Calculated properties

We ran DFT (PBEsol) on NiRh2Al3 (P-3m1) and found that its density of states N(E) averaged over approximately EF ± 0.2 eV is 0.610 states/eV per atom.

When TiMo8 (I4/mmm) is calculated with PBEsol+DMFT, the largest long-lived d-shell local moment in the paramagnetic state is 0.051 μ_B, the instantaneous d-shell moment (maximum over sites) is 1.751 μ_B and the quasiparticle mass enhancement is 1.102.